{"compound": "MgBeTe2", "space_group": "P-4m2", "method": "r2SCAN+rVV10", "basal-plane hole effective mass [m₀]": 0.49, "hole effective mass along the c axis [m₀]": 0.91}
{"compound": "Y8CAs3Te3", "space_group": "R-3m", "method": "r2SCAN+rVV10", "ratio of absorption cross-section to particle volume for a small sphere suspended in water at wavelengths of 400 to 700 nm [μm²/μm³]": 12, "ratio of absorption cross-section to particle volume for a small sphere suspended in water at wavelengths of 700 to 1350 nm [μm²/μm³]": 13}
{"compound": "PuTiO3Cl", "space_group": "C2/m", "method": "r2SCAN", "average volume per atom [Å³ per atom]": 15.8}
{"compound": "SrRh2GeSi", "space_group": "P4/nmm", "method": "r2SCAN", "imaginary part of the dielectric constant due to interband transitions at 0.5 eV": 76, "imaginary part of the dielectric constant due to interband transitions at 0.75 eV": 57, "imaginary part of the dielectric constant due to interband transitions at 1 eV": 40, "imaginary part of the dielectric constant due to interband transitions at 1.25 eV": 36, "imaginary part of the dielectric constant due to interband transitions at 1.5 eV": 24, "imaginary part of the dielectric constant due to interband transitions at 2 eV": 9.7}
{"compound": "Sc5MgAu6", "space_group": "Immm", "method": "r2SCAN", "occupation n_3d per Sc atom": 1.9, "DOS-weighted average of E − E_F over occupied Sc 3d states [eV]": -2.51, "occupation n_5d per Au atom": 9.6, "DOS-weighted average of E − E_F over occupied Au 5d states [eV]": -5.21}
{"compound": "La2Au6In", "space_group": "P-3m1", "method": "r2SCAN", "modulus of the indium nuclear quadrupole coupling e²Qq/h [MHz]": 77.6, "highest nuclear quadrupole resonance frequency of indium [MHz]": 12.9}
{"compound": "CuAt", "space_group": "I4/m", "method": "r2SCAN+rVV10 shifted to the HSE06 gap", "refractive index for 589 nm light polarised normal to the c axis": 2.83, "refractive index n in the crystallographic c direction at λ = 589 nm": 2.65}
{"compound": "ScMnFeB2", "space_group": "I-4m2", "method": "r2SCAN", "calculated band gap [eV]": 0.00}
{"compound": "BaCu5In", "space_group": "I-4m2", "method": "r2SCAN", "elastic stiffness constant C11 [GPa]": 130, "elastic stiffness constant C12 [GPa]": 52.5, "elastic stiffness constant C13 [GPa]": 44.2, "elastic stiffness constant C33 [GPa]": 126, "elastic stiffness constant C44 [GPa]": 11.1, "elastic stiffness constant C66 [GPa]": 12.0}
{"compound": "Sr3BiGaO6", "space_group": "P21/c", "method": "r2SCAN", "elastic stiffness constant C46 [GPa]": 3.4}
{"compound": "SrPdBN", "space_group": "P4/nmm", "method": "r2SCAN", "occupation n_4d per Pd atom": 9.2, "DOS-weighted average of E − E_F over occupied Pd 4d states [eV]": -3.70, "occupation n_2p per B atom": 2.0, "DOS-weighted average of E − E_F over occupied B 2p states [eV]": -5.09, "occupation n_2p per N atom": 4.4, "DOS-weighted average of E − E_F over occupied N 2p states [eV]": -4.10}
{"compound": "C2H8BiGeNS4", "space_group": "P21", "method": "r2SCAN+rVV10", "energy above hull (E_hull) [meV/atom]": 24, "cohesive energy of the solid [eV/atom]": 3.72, "theoretical density [g/cm3]": 3.25, "formation energy with SOC [eV/atom]": -0.295}
{"compound": "Nd2MgSnO6", "space_group": "P21/c", "method": "r2SCAN", "elastic stiffness constant C11 [GPa]": 270, "elastic stiffness constant C12 [GPa]": 114, "elastic stiffness constant C13 [GPa]": 107, "elastic stiffness constant C22 [GPa]": 241, "elastic stiffness constant C23 [GPa]": 110, "elastic stiffness constant C33 [GPa]": 239}
{"compound": "Y4RuGe8", "space_group": "Pmm2", "method": "r2SCAN", "ratio of absorption cross-section to particle volume for a small sphere suspended in water at wavelengths of 400 to 700 nm [μm²/μm³]": 16, "ratio of absorption cross-section to particle volume for a small sphere suspended in water at wavelengths of 700 to 1350 nm [μm²/μm³]": 6.7}
{"compound": "V3CoRh6", "space_group": "P21/m", "method": "r2SCAN", "resistivity–mean free path product along the worst axis [×10⁻¹⁶ Ω m²]": 26.0, "spin polarisation of the current [%]": 19}
{"compound": "Co2Ni3As2", "space_group": "Ibam", "method": "r2SCAN", "closest Ni–As contact distance [Å]": 2.31, "closest Co–As contact distance [Å]": 2.33}